{"formula": "Zr(0001) on Sr-ended SrZrO3(101) (orthorhombic perovskite structure)", "xc": "r2SCAN+rVV10", "remark": "this method failed a lab check: a work of adhesion's change between two substrates", "work of separation [J/m²]": 1.55, "work of adhesion (at most twice the metal's surface energy) [J/m²]": 1.55, "contact angle [degrees]": 102}
{"formula": "cubic CdSe(110)/cubic ZnS(110) heterostructure", "xc": "r2SCAN+rVV10 with HSE06 band edges", "valence offset (film less substrate) [eV]": 0.556, "conduction offset (film less substrate) [eV]": -1.46}
{"formula": "LaSn3(110) on top of WS2(0001)", "xc": "r2SCAN+rVV10 with HSE06 band edges", "remark": "this method failed a lab check: a barrier's change between two metals on one substrate", "electron barrier [eV]": 0.390, "hole barrier [eV]": 1.11}
{"formula": "HfSiO4(110) with a Li3PO4(100) overlayer", "xc": "r2SCAN+rVV10", "work of separation [J/m²]": 0.464, "shortest distance across [Å]": 2.00, "interface dipole [eV]": 0.485}
{"formula": "P-3m1 Ti2O(01-11) on Fm-3m HfN(100)", "xc": "r2SCAN+rVV10", "work of separation [J/m²]": 1.89, "shortest distance across [Å]": 2.15, "contact potential [eV]": 1.44}
{"formula": "Hf3ScN4", "sg": "Pm-3m, no. 221", "xc": "DFT-r2SCAN", "volume [Å³ per atom]": 11.5}
{"formula": "PbS(100) with a MgF2(100) overlayer, lattice match 2", "xc": "r2SCAN+rVV10", "work of separation [J/m²]": 0.232, "shortest distance across [Å]": 2.89, "interface dipole [eV]": 0.230}
{"formula": "Fm-3m LiF(100) on Fd-3m Si(110), fit 4", "xc": "r2SCAN+rVV10 with HSE06 band edges", "valence offset (film less substrate) [eV]": -5.67, "conduction offset (film less substrate) [eV]": 5.06}
{"formula": "R-3 MgPSe3(0001) on F-43m GaN(111)A", "xc": "r2SCAN+rVV10", "work of separation [J/m²]": 1.18, "shortest distance across [Å]": 1.67, "interface dipole [eV]": 0.474}
{"formula": "Fm-3m NbC(100) on P21/m Ta2Se3(10-1)", "xc": "r2SCAN+rVV10", "work of separation [J/m²]": 0.866, "shortest distance across [Å]": 2.76, "contact potential [eV]": -0.854}
{"formula": "hexagonal BN(0001)/hexagonal ZnS(0001)A [4H polytype] heterostructure", "xc": "r2SCAN+rVV10 with HSE06 band edges", "valence offset (film less substrate) [eV]": 0.0652, "conduction offset (film less substrate) [eV]": 2.14}
{"formula": "Ge/Al0.8125Ga0.1875As0.8125Sb0.1875 on GaAs(110)", "xc": "HSE06 + SOC", "hole barrier from the first layer into the second [eV]": 0.750, "theoretical first layer's gap [eV]": 0.711, "theoretical second layer's gap [eV]": 1.48}